Computed values

PBEsol predicts that an ordered alloy with Sn substituting for 1 of 8 Ga atoms in GaAs (F-43m) (neutral Ga7SnAs8 cell of symmetry F-43m) has an average cell edge a reduced to the host unit cell of 5.750 Å.